Calculated properties

crystal  space group  system  theory  remark  calculated minimum direct energy gap [eV]
Ba2 Ca1 S3  Immm, #71  -  r2SCAN meta-GGA  -  2.673
Cu1 O2 Rb1 (100)  C2/c, #15  15.9 Å slab  HSE06 hybrid DFT  -  2.320
C1 Ge2 Si5 (010)  Cm, #8  9.2 Å slab  r²SCAN+D3(BJ)+SOC  -  0.282
In1 La1 O1 Se2 (100)  P4/nmm, #129  8.2 Å slab  N12  -  1.439
Cd1 I3 Li1  C2/m, #12  -  HSE06+D3  -  3.626
Cl2 H2 Mg1 O1 (100)  Pnma, #62  13.2 Å slab  N12-SX  -  6.436
BaCa3Ge2  Pmc21  (110) surface, 13.0 Å film  HSE06 hybrid DFT  -  0.615
Li2 Na2 Pb1 Sb2  R-3m, #166  -  r2SCAN meta-GGA  -  1.206
Cd1 Mg5 S6  C2/m, #12  -  HSE12  -  3.430
I2 Pb3 S2  -  (110)-oriented film, around 12 Å in thickness, indices relative to the ordered structure's axes, outermost Pb exchanged for Sr  HSEsol  -  2.364
C1 Li1 N1 S1 (010)  Pnma, #62  7.3 Å slab  HSE06 hybrid DFT  doubtful: the cells may differ in a second way, such as a distortion that only some of them made, so their differences needn't come from the stated change  5.488
Mg2CdSe3  Cc  (010) surface, 19.0 Å film  TASK  -  3.726